Computed values

## Sc2MgSe4 (space group R3m)
r2SCAN results
cell volume per atom: 26.3 A^3/atom

## NbSnS2Se2 (space group P-3m1), +1.2% biaxial strain in the (0001) plane
r2SCAN results
near-Fermi-level density of states (DOS, window half-width ≈ 0.2 eV): 0.375 states/eV per atom

## Cd$_{5}$Se$_{3}$Te$_{2}$ (space group R3m), -1.5% uniaxial strain along [0001]
HSE06 results
softest optical mode frequency at q = 0 (negative if unstable): 22.36 cm-1

## Hg$_{4}$SSe$_{3}$ (space group Cm)
HSE06 results
formation enthalpy: -0.29 eV/atom

## A15 RhNb$_{3}$
PBEsol results
compression modulus: 220 GPa

## AuAg3 (space group I4/mmm), -3% biaxial strain in the (001) plane
LDA results
calculated energy gap: 0.00 eV

## Mg4PtAu3Ga2 (space group C2)
r2SCAN results
cell volume per atom: 18.4 A^3/atom

## CoWZrSi$_{2}$ (space group I-4m2), -3% biaxial strain in the (110) plane
HSE06 results
calculated energy gap: 0.00 eV